First-principles data

PBEsol gives Sb substituting for Sn in Zr2Sn (P4/nmm) (1 in 8) a DOS within ~0.4 eV of E_F of 0.763 states/eV per atom. HSE06 predicts that Fe5Co3(100) surface (I4/mmm) (9.9 Å thick film) has a DOS within ~0.2 eV of E_F of 0.205 states/eV per atom and a maximum site-projected spin moment of 3.283 μB. HSE06 gives RhPtGa4 (P4/mmm) (remark: doubtful) a DOS within ~0.4 eV of E_F of 0.396 states/eV per atom. HSE06 gives ordered Cd0.8Zn0.2S(100) surface (Imm2) (6.1 Å thick film) a mean nearest-neighbour (NN) spacing of 2.420 Å, a vertical distance between the film's topmost and bottommost nuclei of 4.413 Å and a shortest nearest-neighbor distance of 2.263 Å. HISS+SOC gives the (010) surface of TiGa2F8 (C2/m) (3.4 Å film) a calculated electronic band gap of 4.77 eV. HSE06 gives Ba2CaPbTi4O12 (Fmm2) a conduction-band effective mass of 0.79 mₑ. r2SCAN+rVV10 gives TiNb3MoNi (I4/mmm) a mean atomic volume of 16.0 A^3/atom. HSE06 gives substitutional Sr on the Ta site (Sr_Ta) in Ba2LaTaO6 (R-3) (substituted fraction x = 1/4) a calculated largest eigenvalue gap in the neighborhood of the Fermi level of 3.072 eV, a cell spin magnetic moment of 3 μB and a maximum site-projected spin moment of 0.410 μB. PBEsol gives HgZn3S2Se2 (Pmm2) a mean atomic volume of 22.2 A^3/atom. LDA gives W5Ir4Ni (P4/mmm) (remark: doubtful: it includes the strain energy of another functional's geometry) a formation energy per atom of -0.22 eV per atom. PBEsol gives ordered Mg0.4Zn0.6S0.6Te0.4(11-20) surface (R3m) (8.2 Å thick film) a calculated smallest valence-to-conduction band gap at the same k-point of 2.174 eV. r2SCAN gives a neutral Ta monovacancy (V_Ta) in Ta2Pd9Ga (P4/mmm) (24-atom host supercell) an average outward movement of the atoms coordinating the defect site of 0.003 Å and a maximum atomic displacement in the host lattice of 0.210 Å.